First-principles data

Task: estimate the DFT-PBEsol result for FeNi3 (space group #123) (same cell size and shape as FePt3).
Answer: computed energy gap 0.00 eV

Q: What does DFT-HSE06 give for Ba2LaRuO6 (space group #2) (remark: not the ground state)?
A: The computed energy gap is 2.21 eV.

Q: What does r²SCANh give for MnPdO4 (space group #2)?
A: The computed energy gap is 2.21 eV.

Task: estimate the rSCAN result for Ba2AlAu (space group #156).
Answer: computed energy gap 0.00 eV

Task: estimate the DFT-HSE06 result for InAlO3 (space group #161).
Answer: computed energy gap 4.19 eV

Q: What does GW (G₀W₀@r²SCAN) give for Li2InGaSe4 (space group #82)?
A: The computed energy gap is 3.35 eV.

Task: estimate the DFT-HSE06 result for Y4Ga2Al (space group #166) (same cell size and shape as Ca4Ga2Al).
Answer: computed energy gap 0.00 eV

Q: What does DFT-HSE06 give for Ga3PAs2 (space group #156) (+1.5% strain along [0001], no Poisson relaxation)?
A: The computed energy gap is 1.57 eV.

Q: What does DFT-r2SCAN give for ZrO2 (space group P42/nmc) (+2% biaxial strain in the (100) plane, other dimensions held)?
A: The computed energy gap is 4.53 eV.
Experimentally, unstrained ZrO2 (tetragonal, P42/nmc) has a band gap of 5.8 eV.

Q: What does r²SCAN0 give for LiZnPSe4 (space group #82) (same cell size and shape as LiZnPS4)?
A: The computed energy gap is 3.19 eV.

Task: estimate the DFT (LDA) result for LaScZn2 (space group #123).
Answer: computed energy gap 0.00 eV

Q: What does PBE0+SOC give for BaO3 (space group #41) (at 10 GPa)?
A: The computed energy gap is 5.86 eV.